Simulation summary

At the TASK level, an O vacancy near the interface of SiO$_2$-on-Si(001) (structure model 2) (5.2 Å into the amorphous SiO2 from interface 1) (remark: one site in one model; shallow levels aren't counted) shows an equilibrium charge state for any Fermi level position in the Si gap of 0.00 e.

At the r2SCAN meta-GGA level, an In atom (neighbours O at 2.03, 2.13, 2.15, 2.20 and 2.21 Å; nearest metal Ga at 2.96 Å; 4.95 Å from the defect) at an O vacancy holding one H (charge 0; as H on metal; the missing O was bonded to 1 In, 1 Ga and 1 Zn; nearest metals Ga at 2.1 Å, Zn at 2.2 Å, In at 2.5 Å, Zn at 3.0 Å and Zn at 3.5 Å) in In-Ga-Zn oxide (amorphous, 4:2:3 metal atomic ratio) (remark: a learned potential made the glass; it may ionize in a larger cell; this form is never the stable one in HSE06) shows a s-orbital spin population in the atom's PAW sphere of 0.006 electrons, an atomic p spin population (PAW sphere) of 0.006 electrons and a spin-up minus spin-down d occupation in the atom's PAW sphere of 0.004 electrons.

According to a mean-field microkinetic model on RPBE//rev-vdW-DF2 (worse than guessing on published processes), Ru thermal ALD on Ru(0001) with Ru(chd)(CO)$_3$ as the precursor and NH$_3$ as the co-reactant (doses: 10 Pa for 2 s then 100 Pa for 10 s, with 5 s purges, chd: 1,3-cyclohexadiene) (remark: this model missed its lab check; the model has no sink for the precursor's carbon, so any that stays limits growth; unlimited, CVD-like growth from an endless supply of gas, with solid C favoured; not yet steady) has a net GPC (Ru, 400 °C) of 3800 atoms/nm².

According to DD-PBE0 on HSE06 geometries, the Cr$_{\mathrm{In}}$ defect in bixbyite In$_2$O$_3$ (Ia$\bar{3}$, no. 206) (charge +2, spin 1/2, on the In site with 6 O at a mean 2.19 Å, about C2 symmetry, nucleus: Cr with 6 O at 1.73 to 2.24 Å, part of the defect and with the most spin) (remark: transition-metal guests' couplings missed their lab check; the orbital term is left out, and may be large) has a Fermi contact hyperfine coupling of ⁵³Cr of 28.9 MHz and a ⁵³Cr dipolar hyperfine coupling A$_{dip}$ (A∥ = A$_{iso}$ + 2A_dip) of 26.1 MHz.

According to HSE06 hybrid DFT, the B$_{\mathrm{i}}$ defect in BiSbTe$_3$ (P2/m, no. 10) (an ordered alloy) has a d$_{NN}$(B–Sb) at q = +3 of 2.25 Å and a d$_{NN}$(B–Te) at q = +1 of 2.28 Å.

At the GGA-PBEsol level, the scandium nitride ScN (Fm$\bar{3}$m, no. 225) (in tension along [100], other stresses relaxed) shows a true stress σ at a tensile strain of 1% of 3.61 GPa and a true stress σ at a tensile strain of 2.5% of 8.24 GPa.

At the PBEsol (partly with r2SCAN force constants) + T-matrix and Boltzmann transport level, the Ge$_{\mathrm{Zn}}$ defect in zinc blende ZnSe (charge +2, no free-carrier scattering) (remark: the same calculation in r2SCAN missed its lab check on dopants that give free carriers; the defect's scattering is probably a little low; the change in the bonds probably reaches beyond the atoms calculated) shows a 300 K lattice thermal conductivity at a defect density of 1E17 cm-3 of 18.2 W m⁻¹ K⁻¹, a κ$_L$ at 300 K with 1 × 10¹⁸ defects/cm³ of 18.1 W m⁻¹ K⁻¹, a lattice thermal conductivity at 300 K for a defect concentration of 1 × 10¹⁹ cm⁻³ of 17.8 W m⁻¹ K⁻¹, a κ$_{ph}$ (T = 300 K, N$_{def}$ = 1 × 10²⁰ cm⁻³) of 15.3 W m⁻¹ K⁻¹ and a κ$_L$ at 300 K with 1 × 10²¹ defects/cm³ of 8.96 W m⁻¹ K⁻¹.

At the optB88-vdW//rev-vdW-DF2 level, the reaction SiH3N(CH3)2* → N(CH3)2* + SiH3* on Si-terminated tetragonal MoSi2(112) precovered with 1.8 C6H6 per nm² (1.65 nm² cell) (remark: the same calculation in rev-vdW-DF2 missed its lab check on clean surfaces' barriers; an adsorbed state may be short-lived; the barrier may be too high, as the path starts above the reactants' lowest state; the surface itself rearranges) shows a forward barrier E$_a$,fwd, referenced to the adsorbed reactant of 1.17 eV.

At the r2SCAN meta-GGA level, a vacant O site near the interface of SiO$_2$ on both polar faces of GaN (6.1 Å into the amorphous SiO2 from interface 1, the Ga face, (0001), of GaN against SiO2, total charge +1, reaction: Si-H-Si → Si-Si + H on a nearby anion) (remark: one path at one site in one model; more than one step, with one saddle converged; the products have a lower arrangement; only H's modes are counted; not checked against measurements) shows a change in forward barrier height due to zero-point energy, for hydrogen of -0.053 eV, a ZPE correction to the forward barrier (D) of -0.037 eV, a ZPVE correction to the reverse reaction barrier with H of -0.164 eV, a zero-point energy correction to the reverse barrier for deuterium of -0.116 eV, a zero-point energy contribution to ΔE of reaction, with hydrogen of 0.111 eV and a ZPE correction to the reaction energy (D) of 0.079 eV.

At the ωB97M-V/SMD//B3LYP-D4 level, the second transition state of F⁻-induced Si-Si bond cleavage in the Si cluster model Si(SiH$_3$)(OH)$_2$-SiH$_3$ in aqueous solution (no further explicit waters, etchant at 1 mol/L, associative path; at this point: Si-Si breaks) shows a Si-Si Wiberg bond order (bond to the leaving group) of 0.06, an IAO charge on the central Si atom of 1.59 e and an IAO charge on the leaving Si of -0.31 e.

According to r2SCAN+rVV10 on rev-vdW-DF2 geometries, an ordered monolayer of the carboxylic acid C12H25NO2 (R-COOH → RCOO* + H*, R = 11-aminoundecyl, H* on a surface anion) on clean monoclinic ZrO$_2$($\bar{1}$11) (4.51 molecules per nm², 2 per cell) (remark: this kind of calculation missed its lab check; such changes were mostly too negative) has a Φ$_{coated}$ − Φ$_{uncoated}$ (step in E$_{vac}$ at zero band bending) of -1.93 eV.

According to r2SCAN ΔSCF on r2SCAN+rVV10 geometries, a surface Hf atom (bonded to 6 O, and to O of the adsorbate; 1.5 Å below the adsorbate-free surface's top heavy atom) beside the adsorbed product of the step O-MoCl4* + H2O → O-MoCl3(OH)* + HCl (earlier: MoCl5 binds at O-H and loses Cl as HCl) on hydroxylated monoclinic HfO2(-111), with 2.3 terminal OH and 2.3 bridging OH per nm² (coverage 0.76 per nm²) (remark: its lab check passed, but had no case like this; its calibration, in a metal, may not carry over; the product may have lower forms; less sure for a transition metal in a compound) has a Hf 4f7/2 BE (vs. E$_{vac}$ of the adsorbate-free surface, one-point calibration to experiment) of 21.63 eV.

According to TASK on r2SCAN geometries, GaSb (F-43m) with Sn on 6.25% of the Ga sites (1.1×10²¹ cm⁻³) (periodic array of neutral dopants, at the undoped r2SCAN+rVV10 lattice, no spin-orbit coupling) (remark: not checked against measurements) has an E$_F$ − E$_C$ (rigid-band approximation, undoped host at the same electron concentration) of 0.700 eV and a rigid-band density of states at the Fermi level of the undoped host at the same electron concentration of 5.5e+21 per eV per cm³.

According to rev-vdW-DF2, the reaction Al(iPr-amd)I2* → AlI2* + iPr-amd* on Al/Cu-terminated θ-CuAl2(101) (iPr-amd: N,N'-diisopropylacetamidinate) (remark: this method puts whole depositions too far uphill) has a ΔE$_r$ (each adsorbed species calculated separately) of 0.18 eV.

According to r2SCAN+rVV10, Ho-substituted polar orthorhombic ZrO$_2$ with Ho on 6.25% of cation sites and 1.56% of the O sites vacant to compensate it (stress-free, one quasi-random Zr30Ho2O63 cell, lowest unconstrained path found for polarization reversal in 32 formula units) (remark: 4f levels left out) has a V$_{TS}$ per cation of 34.22 Å^3 and a computed band gap (at the transition state) of 4.13 eV.

At the PBEsol on r2SCAN geometries level, W migration by the vacancy mechanism in AuAl2 (Fm-3m) (on Al's site, paired with a vacancy of Al) shows a local magnetic moment on W in the transition state of 0 Bohr magnetons.

At the HSE06 hybrid DFT level, a nearest-neighbor F$_{\mathrm{O}}$–C$_{\mathrm{O}}$ pair in hafnium zirconium oxide HfZrO$_4$ (Pc, no. 7) (polar orthorhombic phase, Hf and Zr in alternate (001) planes, charge -2, spin 1/2, on the O site with 1 Hf and 2 Zr at a mean 2.11 Å and the O site with 2 Hf and 2 Zr at a mean 2.19 Å, about C1 symmetry, nucleus: Zr with 7 O at 2.08 to 2.22 Å, 3.31 Å from the atom with the most spin) (remark: hardly checked against measurements for such a metal; the orbital term is left out, and may be large; the isotropic part lacks core polarization) shows a Zr-91 spin-dipolar hyperfine constant A$_{dip}$ (A∥ = A$_{iso}$ + 2A_dip) of -3.99 MHz.

At the ωB97M-V//ωB97X-D3(BJ) level, the gas-phase ion-pair formation e⁻ + NbCl5(PMe3) → NbCl5⁻ + PMe3⁺ + e⁻ (remark: not checked against measurements) shows a thermochemical threshold E$_{th}$(0 K) of 5.70 eV.

At the optB88-vdW//rev-vdW-DF2 level, H loss from SiH$_3$N(CH$_3$)$_2$* to give SiH$_2$N(CH$_3$)$_2$* and H* on the Si-terminated (10$\bar{1}$2) facet of NbSi$_2$ already carrying 13.7 Si adatoms per nm² (1.53 nm² cell) (remark: the same calculation in rev-vdW-DF2 missed its lab check on clean surfaces' barriers; the layer has a lower arrangement that the search missed; the barrier may be too high, as the path starts above the reactants' lowest state) shows an apparent activation barrier, referenced to the gas-phase reactant of -0.02 eV.

At the PBEsol ΔSCF on r2SCAN+rVV10 geometries level, a surface N atom (bonded to 2 H and Si, and to Al of the adsorbate; donating an H bond to N; level with the adsorbate-free surface's top heavy atom) beside intact adsorbed AlMe2(OiPr) on Si(100)-(2×1), with one NH2 and one H on each dimer, and every NH2 on the same side of the row (coverage 0.85 per nm²) (remark: its lab check passed, but had no case like this) shows a N 1s BE (vs. E$_{vac}$ of the adsorbate-free surface, one-point calibration to experiment) of 403.26 eV.

According to rev-vdW-DF2, an ordered monolayer of the thiol C11H24OS (R-SH → RS* + ½ H2, R = 11-hydroxyundecyl) on pristine RuAl(110) (3.99 molecules per nm², 1 per cell) (remark: this kind of calculation missed its lab check; r2SCAN+rVV10's magnetism here may be an artefact; such tilts were far too large) has an angle between the chain axis and the surface normal of 45 degrees.

According to r2SCAN+rVV10, the removal of one surface atom as AlF3(g) on hydroxylated α-Al2O3(1-102), with 4.1 terminal OH and 4.1 bridging OH per nm², after replacing 5.8 OH per nm² by F (1.22 nm² cell) (remark: not checked against measurements; a rebuilt layer, which a real surface needn't reach; an upper bound; the starting surface has a lower form) has a lowest removal energy found among the sites, with any ligands supplied by the surface of 5.48 eV.

At the binary-encounter-Bethe (BEB) theory on G0W0 levels//ωB97X-D3(BJ) level, gaseous PdCpH (name: (cyclopentadienyl)hydridopalladium) (remark: not checked against measurements) shows a total electron impact ionisation cross-section at 8 eV of 0.0804 Å², a total electron impact ionisation cross-section at 10 eV of 0.793 Å², a total electron impact ionisation cross-section at 12 eV of 2.02 Å², a total electron impact ionisation cross-section at 15 eV of 4.41 Å², a total electron impact ionisation cross-section at 20 eV of 8.50 Å² and a total electron impact ionisation cross-section at 30 eV of 14.2 Å².

At the r2SCAN molecular dynamics level, one impact of a neutral 35 eV Ar atom on GaN(0001) covered with ¾ Cl per top-layer Ga (incident along the normal, aimed at a point 0.1 Å from the middle of the widest gap between the top atoms, on a line that passes 0.89 Å from Ga 0.1 Å below the top and 0.96 Å from N 0.7 Å below the top, slab at 0 K, depths below the host's highest atom, negative above it) (remark: one trajectory, not a mean) shows a projectile nearest-neighbour distance after 33.3 fs of 1.54 Å, a projectile nearest-neighbour distance after 65 fs of 2.28 Å, a projectile nearest-neighbour distance after 123.8 fs of 2.67 Å, a projectile nearest-neighbour distance after 181.5 fs of 3.43 Å and a projectile nearest-neighbour distance after 219.3 fs of 4.12 Å.

At the r2SCAN molecular dynamics level, the recoil ejection of N from the surface of (110)-oriented molybdenum with 4.8 × 10¹⁴ nitrogen atoms/cm² added to its bare surface (kick along the outward normal to the N atom, which has 3 N-Mo bonds to the surface and is outermost, 0.84 nm² cell at 0 K) (remark: this method missed its lab check on differences between elements' cohesive energies) shows a minimum recoil energy for ejection of 7.41 eV and a threshold recoil energy normalized to the frozen-atom removal energy of 1.04.

At the r2SCAN+rVV10 level, a 4-atom Co cluster on bare rutile TiO2(110) (lowest form found, unreacted with the surface) (remark: this method missed its lab check; an atom lies within the surface; includes the cost of raising sunken adatoms to the surface; includes a change of depth between the clusters; depends on the slab's thickness) shows an E_(N−1) + E$_1$ − E$_N$ (adsorbed clusters and isolated adatom) of -0.10 eV.

At the ωB97X-D3(BJ) level, the reaction of SiBr$_3$OCH$_3$ with CH$_3$OH to form SiBr$_2$(OCH$_3$)$_2$ and HBr in the gas phase shows a ΔS$_r$(T = 298 K, P = 1 bar) of -25.4 J/(mol K) and a ZPE correction to ΔH$_{rxn}$ of -8.8 kJ/mol.

According to GGA-PBEsol, diffusion of the pair of substitutional Al and a vacancy on Si sites along the coincidence interface of tetragonal WSi2(110) with Ti-terminated TiN(111) (matched at 4:9 surface cells, rotated by 0.2°, TiN strained by 1.2% and 0.4%) (remark: the same calculation in r2SCAN missed its lab check; an idealized interface) has a migration barrier along [$\bar{1}$11] of 1.99 eV, an E$_m$ (in-plane, ⊥ [$\bar{1}$11]) of 1.99 eV, a minimum migration barrier over directions, relative to the bulk value of 1.32 eV and a migration barrier in the easiest direction minus the bulk's, plus the segregation energy of 0.96 eV.

At the r2SCAN on HSE06 geometries level, the Ag$_{\mathrm{Si}}$ defect in 4H-SiC (P6$_3$mc, no. 186) (4H polytype, charge -2, spin 1/2, on the hexagonal site of Si, about C1 symmetry, nucleus: C with 3 Si at 1.81 to 1.84 Å and 1 Ag at 2.15 Å, with the most spin) shows a net unpaired spin inside the atomic Voronoi polyhedron of 0.299 electrons.

According to GGA-PBEsol, the band of the Hf-Cl stretch of Cl bonded to Hf (one mode per cell) at the reacting site after the step O-HfCl3* + H2 → O-HfHCl2* + HCl (earlier: HfCl4 binds at O-H and loses Cl as HCl) on hydroxylated α-cristobalite SiO$_2$(101) (single silanols, 4.9 OH/nm²) (1.6 nm² cell) (remark: not checked against measurements; the product may have lower forms) has an IR intensity per cell from the dynamic dipole normal to the surface of 39 km/mol.

According to r2SCAN meta-GGA, an O atom (bonded to 2 In and 2 Zn; 2.86 Å from the defect) at an O vacancy (charge 0; the missing O was bonded to 2 In and 2 Zn; nearest metals In at 1.4 Å, Zn at 1.7 Å, In at 2.6 Å, Zn at 2.7 Å and Zn at 3.0 Å) in amorphous ternary oxide containing indium and zinc in a mole ratio of 1 to 1 (remark: not checked against measurements; a learned potential made the glass; it may ionize in a larger cell; with the core hole its sign may differ) has an initial-state oxygen 1s core-electron binding energy minus its mean value in the film without defects of 0.22 eV and an initial-state O 1s core-level binding energy shift relative to the same atom in the defect-free structure of 0.10 eV.

According to RPBE//rev-vdW-DF2, the O$_2$* → 2O* step on Rh(211) precovered with methylcyclopentadienyl (MeCp) at 1.7 per nm² (1.78 nm² cell) (remark: the layer rearranges into a lower form than its reference; it may split as it lands; the layer has a lower arrangement that the search missed; counts from the reactant's rearranged layer; the top may be too high, as its layer is in a higher form than the reactant's) has a forward barrier E$_a$,fwd, referenced to the adsorbed reactant of 0.26 eV.